Calculated properties

an independent-particle absorption spectrum (r2SCAN, shifted to G0W0's gap) run on rock-salt MgS in Fm3̄m, No. 225, gap: G0W0, wavelength: 589, thickness: 500 finished: calculated blueshift of the optical absorption onset from the electronic band gap = 0.91 eV, real refractive index (589 nm) = 2.21, refractive-index anisotropy at 589 nm = 0.000 [expt.: refractive index 2.268 (at 589 nm, 298 K)]
an independent-particle absorption spectrum (r2SCAN+rVV10, shifted to HSE06's gap) run on alpha-Zn₂V₂O₇, gap: HSE06, wavelength: 589, thickness: 500 finished: calculated blueshift of the optical absorption onset from the electronic band gap = 0.15 eV, real refractive index (589 nm) = 2.14, refractive-index anisotropy at 589 nm = 0.144
an independent-particle absorption spectrum (r2SCAN, shifted to HSE06's gap) run on BiOF in Pbcm, No. 57 finished: calculated blueshift of the optical absorption onset from the electronic band gap = 0.64 eV, refractive-index anisotropy at 589 nm = 0.101, real refractive index (589 nm) = 2.17 [expt.: BiOF (zavaritskite, P4/nmm): refractive index 2.213 (at 589 nm)]
an independent-particle absorption spectrum (r2SCAN, shifted to HSE06's gap) run on 2H-WTe₂ finished: calculated blueshift of the optical absorption onset from the electronic band gap = 0.26 eV, refractive-index anisotropy at 589 nm = 0.876, real refractive index (589 nm) = 4.48
an independent-particle absorption spectrum (r2SCAN+U, shifted to HSE06's gap) run on V₄O₇ in P1̄, No. 2, gap: HSE06, wavelength: 589, thickness: 100 finished: calculated blueshift of the optical absorption onset from the electronic band gap = 0.13 eV, real refractive index (589 nm) = 3.43, refractive-index anisotropy at 589 nm = 0.883
an independent-particle absorption spectrum (r2SCAN+U, shifted to HSE06's gap) run on Fe₇O₄(PO₄)₄ in P1̄, No. 2, gap: HSE06, wavelength: 589, thickness: 200 finished: calculated blueshift of the optical absorption onset from the electronic band gap = 0.00 eV, real refractive index (589 nm) = 1.85, refractive-index anisotropy at 589 nm = 0.784
an independent-particle absorption spectrum (r2SCAN, shifted to HSE06's gap) run on beta-AgAlO₂, gap: HSE06, wavelength: 589, thickness: 500 finished: calculated blueshift of the optical absorption onset from the electronic band gap = 0.47 eV, real refractive index (589 nm) = 1.94, refractive-index anisotropy at 589 nm = 0.012
an independent-particle absorption spectrum (r2SCAN, shifted to HSE06's gap) run on ZnMoO₄ in P1̄, No. 2 finished: calculated blueshift of the optical absorption onset from the electronic band gap = 0.07 eV, refractive-index anisotropy at 589 nm = 0.021, real refractive index (589 nm) = 1.98
an independent-particle absorption spectrum (r2SCAN, shifted to HSE06's gap) run on Y₃Ge₆N₁₁ in P4bm, No. 100 finished: calculated blueshift of the optical absorption onset from the electronic band gap = 0.28 eV, refractive-index anisotropy at 589 nm = 0.016, real refractive index (589 nm) = 2.30
an independent-particle absorption spectrum (r2SCAN+rVV10, shifted to HSE06's gap) run on TbS₂ in P2₁/c, No. 14, gap: HSE06, wavelength: 633, thickness: 500 (remark: 4f levels left out) finished: calculated blueshift of the optical absorption onset from the electronic band gap = 1.63 eV, real refractive index (633 nm) = 3.18, refractive-index anisotropy at 633 nm = 0.723
an independent-particle absorption spectrum (r2SCAN, shifted to HSE06's gap) run on La₃YO₆ in Ia3̄, No. 206, gap: HSE06, wavelength: 589, thickness: 500 finished: calculated blueshift of the optical absorption onset from the electronic band gap = 0.44 eV, real refractive index (589 nm) = 1.97, refractive-index anisotropy at 589 nm = 0.000
r2SCAN meta-GGA run on Ba₃ZnTiWO₉ in P3m1, No. 156, gap: own, wavelength: 589, thickness: 500 finished: calculated blueshift of the optical absorption onset from the electronic band gap = 0.27 eV, calculated Kane parameter E_p for the transition across the lowest direct bandgap = 0.00 eV, real refractive index (589 nm) = 2.23, refractive-index anisotropy at 589 nm = 0.038
an independent-particle absorption spectrum (r2SCAN+rVV10, shifted to HSE06's gap) run on CuMgGaSe3 in Cm finished: calculated blueshift of the optical absorption onset from the electronic band gap = 0.12 eV, refractive-index anisotropy at 589 nm = 0.405, real refractive index (589 nm) = 2.75
an independent-particle absorption spectrum (r2SCAN, shifted to HSE06's gap) run on Zn3BeS4 in R3m finished: calculated blueshift of the optical absorption onset from the electronic band gap = 0.04 eV
r2SCAN meta-GGA run on ordered Sr₀.₅Ca₁.₅LaBiO₆ in P1, No. 1, gap: own, wavelength: 589, thickness: 500 finished: calculated blueshift of the optical absorption onset from the electronic band gap = 0.25 eV, calculated Kane parameter E_p for the transition across the lowest direct bandgap = 1.46 eV, real refractive index (589 nm) = 2.05, refractive-index anisotropy at 589 nm = 0.034
an independent-particle absorption spectrum (r2SCAN, shifted to HSE06's gap) run on Sc₂O₃ in R3̄c, No. 167 finished: calculated blueshift of the optical absorption onset from the electronic band gap = 0.15 eV, refractive-index anisotropy at 589 nm = 0.068, real refractive index (589 nm) = 2.03 [expt.: Sc2O3 (Ia-3): refractive index 1.91]